According to LAK on r²SCAN geometries, an O atom (bonded to 2 In and 1 Zn at 1.88 to 2.09 Å) in amorphous form of InGaZnO4 (defect-free, quenched sample 2) (remark: such values missed their lab check; a learned potential made the glass) has a ¹⁷O quadrupolar coupling constant C_Q of 4.89 MHz.